{"compound": "Be1 O4 W1", "space_group": "F-43m", "method": "DFT-r2SCAN", "stabilization energy due to electron self-trapping [eV]": 0.92, "electron polaron level below the CBM [eV]": 2.37, "W-centered electron polaron level depth [eV]": 2.37}
{"compound": "M-fergusonite DyTaO4", "method": "r2SCAN, of the electrons alone, at long wavelengths", "birefringence magnitude": 0.121, "n": 2.079}
{"compound": "Re2Fe", "space_group": "I4/mmm", "system": "(103) surface", "method": "DFT-r2SCAN", "remark": "on (103), next to Fe and Re, at a higher saddle than the lowest, with the bond at 1.18 Å", "DFT-r2SCAN transition-state energy for bond cleavage in N2 [eV]": -0.14}
{"compound": "Be1 Se1(100) surface", "space_group": "P4_2/mnm", "method": "DFT-r2SCAN", "surface energy σ [J m-2]": 0.34}
{"compound": "As23 B24 Sb1(21-30) surface", "space_group": "P31m", "method": "r2SCAN+rVV10", "surface energy σ [J m-2]": 1.50}
{"compound": "As6 Ir7 Mg4", "space_group": "Im-3m", "method": "DFT-r2SCAN", "modulus of rigidity (G) [GPa]": 71, "modulus of elasticity [GPa]": 188}
{"compound": "C3 Ca1 Na1", "space_group": "I2_13", "method": "DFT-r2SCAN", "calculated band gap [eV]": 3.55}
{"compound": "Al4 O9 Pb3", "space_group": "Cmm2", "method": "DFT-r2SCAN", "self-trapping energy E_ST of a hole [eV]": 0.54, "separation between the STH level and the top of the valence band [eV]": 1.46}
{"compound": "Ca2V2O7", "space_group": "P41212", "method": "DFT-r2SCAN", "stabilization energy due to electron self-trapping [eV]": 0.75, "electron polaron level below the CBM [eV]": 1.69, "self-trapping energy E_ST of an electron polaron on a metal or metalloid atom [eV]": 0.75}
{"compound": "As2 Br2 Cd2 Si1(112) surface", "space_group": "I-42d", "method": "r2SCAN+rVV10", "remark": "may be polar", "surface energy σ [J m-2]": 0.49}
{"compound": "Hf1 O5 Y2(-112) surface", "space_group": "P-1", "system": "against: GaAs", "method": "HSE06, as a correction to r2SCAN", "ionization energy I from DFT-HSE06 [eV]": 7.04, "E_vac − E_C (HSE06) [eV]": 1.34}
{"compound": "As4 Au1 La2", "space_group": "Pm", "method": "DFT-r2SCAN", "theoretical density [g/cm³]": 7.40, "formation energy with respect to competing phases [meV atom⁻¹]": 62, "cohesive energy [eV per atom]": 4.26, "DOS at E_F [per eV per atom]": 0.36}
{"compound": "Cu1 Fe1 S4 Si1", "space_group": "I-4", "method": "DFT-r2SCAN", "theoretical density [g/cm³]": 3.36, "formation energy with respect to competing phases [meV atom⁻¹]": 54, "cohesive energy [eV per atom]": 4.15}
{"compound": "Au1 Mn1 S2(01-12) surface", "space_group": "R-3m", "method": "DFT-r2SCAN", "surface energy σ [J m-2]": 0.33}
{"compound": "Mg2VO3", "space_group": "Immm", "method": "r2SCAN+U", "theoretical density [g/cm³]": 4.27, "formation energy with respect to competing phases [meV atom⁻¹]": 5}
{"compound": "C18 Cu1 K17 N18 O18", "space_group": "C2", "method": "DFT-r2SCAN", "theoretical density [g/cm³]": 2.42, "formation energy with respect to competing phases [meV atom⁻¹]": 20, "cohesive energy [eV per atom]": 5.14}
{"compound": "Au1 Bi1 La7 O32 Ta7(10-1) surface", "space_group": "P1", "method": "DFT-r2SCAN", "remark": "may be polar", "surface energy σ [J m-2]": 1.19}
{"compound": "C1 S14(13-41) surface", "space_group": "R-3m", "method": "r2SCAN+rVV10", "surface energy σ [J m-2]": 0.16}
{"compound": "Ca24 Mg7 O32 Pt1", "space_group": "C2/m", "method": "PBE0", "E_form [eV per atom]": -2.80}
{"compound": "FeNi8Ga3", "space_group": "Immm", "method": "DFT-r2SCAN", "highest magnetic moment on any atom [Bohr magnetons]": 3.10, "saturation magnetic polarisation J_s [T]": 0.00, "magnitude of the spin polarization at the Fermi level [%]": 0.00, "ferromagnetic stabilization energy relative to the lowest competing magnetic order [meV per magnetic atom]": -14}
{"compound": "Mg1 Pd5 Si1(001) surface", "space_group": "P4/mmm", "method": "DFT-r2SCAN", "remark": "on the MgPd side of (001), with the saddle 0.24 eV below the gas", "kinetic barrier to dissociative adsorption of H2 gas with the r2SCAN meta-GGA [eV]": 0}
{"compound": "Fe1 Ga2 Mn1", "space_group": "P4/mmm", "method": "DFT-r2SCAN", "highest magnetic moment on any atom [Bohr magnetons]": 3.35, "saturation magnetic polarisation J_s [T]": 0.00, "magnitude of the spin polarization at the Fermi level [%]": 0.00, "ferromagnetic stabilization energy relative to the lowest competing magnetic order [meV per magnetic atom]": -88}
{"compound": "Cl1 La2 S6 Sr1 Ta1", "space_group": "P2_1", "method": "DFT-r2SCAN", "E_form [eV per atom]": -2.07}
{"compound": "Hf6Ge11", "space_group": "P1", "method": "DFT-r2SCAN", "theoretical density [g/cm³]": 9.94, "formation energy with respect to competing phases [meV atom⁻¹]": 38, "cohesive energy [eV per atom]": 5.25, "DOS at E_F [per eV per atom]": 0.23}
{"compound": "MnIn17Ga18As35Se", "space_group": "Pm", "method": "r2SCAN+rVV10", "volume [Å3/atom]": 25.1}
{"compound": "Cd1 Mg1 S3 Zn1", "space_group": "Cc", "method": "DFT-HSE06", "calculated band gap [eV]": 3.36}
{"compound": "As1 Ca1 Sn1", "space_group": "P4/nmm", "method": "DFT-PBEsol", "modulus of rigidity (G) [GPa]": 25, "modulus of elasticity [GPa]": 64}
{"compound": "Cs2 Si2 Te6 Ti1", "space_group": "C2/m", "method": "DFT-HSE06", "calculated direct band gap [eV]": 0.70, "calculated E_g (with SOC) [eV]": 0.72}
{"compound": "Ag2 F5 H3 I4 Rb4(100) surface", "space_group": "P1", "method": "r2SCAN+rVV10", "surface energy σ [J m-2]": 0.29}
{"compound": "Ag7 Al7 F32 Mg1 Ru1(001) surface", "space_group": "P1", "method": "DFT-r2SCAN", "surface energy σ [J m-2]": 0.40}
{"compound": "B1 Be2 Li1 O4", "space_group": "Pc", "method": "DFT-r2SCAN", "magnetization M [Bohr magnetons per atom]": 0.00}
{"compound": "NiV2O6", "space_group": "C2/c", "method": "r2SCAN+U", "modulus of rigidity (G) [GPa]": 36, "modulus of elasticity [GPa]": 93}